DFT results

Q: What does HSE06 give for a Pb dopant on a Mg site in ordered Mg0.5Zn0.5O [Pmc21, orthorhombic] (an ordered alloy)?
A: The shortest Pb–O separation, defect charge +2 is 2.05 Å, the magnitude of the Pb displacement from its lattice site for defect charge +2 is 0.06 Å, the shortest Pb–O separation, defect charge +1 is 2.17 Å, the magnitude of the Pb displacement from its lattice site for defect charge +1 is 0.03 Å, the shortest Pb–O separation, defect charge 0 is 2.26 Å and the magnitude of the Pb displacement from its lattice site for defect charge 0 is 0.18 Å.